DFT results

crystal & space group & method & result \\
\hline
BaIn6Sn2 & P4/mmm & r2SCAN meta-GGA & position of the reflectivity dip 460 nm; dip reflectivity R_dip 72 % \\
PdGaTeO6 & C2/c & r2SCAN meta-GGA & ⟨V_Bader⟩(Pd) 12.9 Å3; ⟨V_Bader⟩(Ga) 6.8 Å3; ⟨V_Bader⟩(Te) 8.6 Å3; ⟨V_Bader⟩(O) 11.7 Å3 \\
Ca3Pd3Tl2Pb & Amm2 & r2SCAN meta-GGA & density of states at the Fermi energy including spin-orbit interaction 0.42 per eV per atom \\
SrTeS2 & C2/c & r²SCAN+rVV10 & ⟨V_Bader⟩(Sr) 18.8 Å3; ⟨V_Bader⟩(Te) 34.1 Å3; ⟨V_Bader⟩(S) 29.7 Å3 \\
Sr2MgGa & P4/mmm & r2SCAN meta-GGA & real part of the dielectric function at 633 nm -8.1; imaginary part of the dielectric function at 633 nm 12 \\
Ca5Pt2Sn & I4/mcm & r2SCAN meta-GGA & ε″ (interband, 3 eV) 6.8; ε″ (interband, 5 eV) 4.7 \\
Ti4WPd3 & P4/mmm & r2SCAN meta-GGA & lightness (L*) 78; a* (CIELAB colour) 0.00; b* value 8; C* value in CIELAB color space 8 \\
KLiNpCl5 & C2/c & r²SCAN+rVV10 & Np spin moment magnitude (with SOC) 3.56 Bohr magnetons; total ms (with SOC) 3.88 μB per formula unit \\
(NH4)4P2O7 & C2/c & r²SCAN+rVV10 & elastic stiffness constant C11 45.9 GPa; elastic stiffness constant C12 40.4 GPa; elastic stiffness constant C13 32.8 GPa; elastic stiffness constant C22 67.2 GPa; elastic stiffness constant C23 31.2 GPa; elastic stiffness constant C33 64.2 GPa \\
BiSbF8 & P21/m & r²SCAN+rVV10 shifted to the HSE06 gap & refractive index (589 nm, 9° from c) 1.60; index of refraction at 589 nm approximately perpendicular to the bc-plane 1.61; real part of the refractive index for E ∥ b at 589 nm 1.64 \\
Ca2RhZn & P21/m & r2SCAN meta-GGA & lightness (L*) 78; a* (CIELAB colour) 2; b* value 1; C* value in CIELAB color space 2 \\
Rb2InPuCl6 & P21/c & r²SCAN+rVV10 & electron effective mass 24.00 m_0 \\